{"formula": "Rb4Mg3H10", "sg": "No. 64", "case": "V_Rb, Wyckoff site 8f, x = 0, y = 0.24, z = 0.1", "xc": "HSE06 hybrid DFT", "transition level above valence band (+1/-1) [eV]": 1.76, "transition level below conduction band (+1/-1) [eV]": 2.71}
{"formula": "B4 ZnO", "case": "N_O-Zn_i pair", "xc": "r2SCAN meta-GGA", "transition level above valence band (+2/+1) [eV]": -0.41}
{"formula": "(021)-oriented SrAl2SiS6 surface", "sg": "No. 15", "case": "top layer Al, then AlS4, from the bulk band edges", "xc": "HSE06 hybrid DFT", "ionization potential [eV]": 6.96}
{"formula": "Cu2MgO4", "sg": "No. 88", "case": "C_O, Δμ from equilibrium with the host's decomposition products", "xc": "r2SCAN with HSE06 band edges", "remark": "further charges may be stable", "formation energy with Fermi level in mid gap [eV]": 7.41}
{"formula": "(10-11)-oriented YCo4B surface", "sg": "No. 191", "case": "top layer half a layer of Y, then Co", "xc": "r2SCAN meta-GGA", "work function [eV]": 3.77}
{"formula": "(0001)-oriented Al8C3N4 surface", "sg": "No. 166", "case": "top layer Al, then C", "xc": "r2SCAN meta-GGA", "work function [eV]": 3.70}
{"formula": "YScO2Se", "sg": "No. 11", "case": "H_i", "xc": "HSE06 hybrid DFT", "transition level above valence band (+1/-1) [eV]": 1.78, "transition level below conduction band (+1/-1) [eV]": 1.47}
{"formula": "MgBeSn2P4", "sg": "No. 82", "case": "Fe_Sn, 2b position, fractional coordinates 0, 0, 0.5", "xc": "r2SCAN with HSE06 band edges", "emission width at 300 K (electron capture at charge 0) [eV]": 0.25}